First-principles data

| Formula | Space group | measured | Theory | Bulk modulus K [GPa] |
|---|---|---|---|---|
| Y5ZrZn6 | Cmmm | - | DFT-r2SCAN | 71 |
| La4CuAg3 | P4/mmm | - | DFT-r2SCAN | 54 |
| Hf2PdZn intermetallic | #123 | - | DFT-r2SCAN | 142 |
| NH4GaBP2O8(OH) | #14 | - | DFT-r2SCAN | 53 |
| Ba5Mg4In intermetallic | #123 | - | DFT-r2SCAN | 18 |
| Rh | #166 | Rh (Fm-3m): bulk modulus = 270.4 GPa (300 K) | DFT-r2SCAN | 282 |
| Pt5SnGe | P4/mmm | - | DFT-r2SCAN | 214 |
| zinc platinum oxide Zn2PtO4 | #74 | - | DFT-r2SCAN | 171 |
| lanthanum boride La3B4 | #71 | - | DFT-r2SCAN | 63 |
| La2Sc | C2/m | - | DFT-r2SCAN | 29 |
| K3In(IO3)6 | #2 | - | DFT-r2SCAN | 30 |
| MgCo5(P2O7)4 | #2 | - | r2SCAN+U | 46 |